Simulation summary

- orthorhombic ordered Cs0.5Rb1.5IrClBr5 (space group #25): DFT-LDA (remark: doubtful: it includes the strain energy of another functional's geometry) energy of formation -1.36 eV per atom
- monoclinic GeSi5(001) slab (space group #11), 9.5 Å film, hydrogen-capped: r²SCAN surface energy relative to the bulk and H2 molecules 0.125 J/m²
- Cu3Au-type MnNi3: MS-PBEl density of states within about 0.4 eV of the Fermi level 0.703 states/eV per atom, spin polarisation near the Fermi level -2.88 %, largest spin moment on one atom 3.556 μB [expt.: ordered moment 3.2 μB (for Mn, ordered alloy)]
- V4Co3Os (space group Im-3m): HSE (remark: doubtful: it includes the strain energy of another functional's geometry) energy of formation -0.34 eV per atom
- triclinic RaI4 (space group #2): PET-MAD-S 1.6 (machine-learned potential) lowest optical phonon at the zone centre (negative if imaginary) 24.68 cm⁻¹
- rhombohedral IrCo3Ni (space group #160): GGA-PBEsol lowest optical phonon at the zone centre (negative if imaginary) 77.45 cm⁻¹
- cubic Cd2Si (space group #225): r²SCAN volume 22.1 Å³ per atom
- monoclinic LiCd2GaSe3S (space group #8): MACE-MPA-0 (machine-learned potential) energy of formation -0.79 eV per atom
- triclinic ordered Mg0.4Cd0.2Zn0.4Se (space group #1), neutral antisite zinc on the selenium sublattice (next to 1 Cd and 3 Mg), 30-atom cell, from the pure elements: SevenNet-0 (machine-learned potential) defect formation energy 3.60 eV
- tetragonal AgInSn2(110) slab (space group #123), 11.7 Å film: r²SCAN surface energy 0.39 J/m²
- K3WS4 (space group I-43m), (001) surface, 11.4 Å film: GGA-PBEsol surface energy 0.23 J/m²
- Li3Zn5Ag6 (space group Amm2): WC (remark: doubtful: it includes the strain energy of another functional's geometry) energy of mixing from Li4Ag3 and Zn4Ag3 in the I4/mmm structure -48.58 meV/atom